Simulation summary

Compound	Space group	Theory	Computed smallest direct gap [eV]
C8H10N2Se6	P1	HSE06+D3(BJ)	0.343